1. ordered BiSbS1.5Te0.25Se1.25 [Pm]: rev-vdW-DF2 energy relative to the composition-weighted average of Bi2Sb2S3Te3 and Bi2Sb2S3Se3 in their R3m forms 5.399 meV atom⁻¹
2. ordered BiSbS1.5Te0.5Se [Pm]: r2SCAN+rVV10 (remark: doubtful: it includes the strain energy of another functional's geometry) energy relative to the composition-weighted average of Bi2Sb2S3Te3 and Bi2Sb2S3Se3 in their R3m forms 3.634 meV atom⁻¹